Computed values

r2SCAN+D3(BJ) predicts that ordered Ta0.5Nb1.5Se (space group No. 99) (biaxial ε∥ = +3%, (001) plane) has a DOS within ~0.2 eV of EF of 0.529 states/eV per atom, a strain energy of 35.46 meV atom⁻¹ and an average in-plane stress (σxx + σyy)/2 (tensile > 0) of 9.723 GPa.